1. cubic calcium fluoride, Ag_i center: hybrid DFT (HSE06) (remark: this charge state isn't settled) minimum Ag–F interatomic distance in charge state +3 2.10 Å, minimum Ag–F interatomic distance in charge state +2 2.07 Å, minimum Ag–F interatomic distance in charge state +1 2.38 Å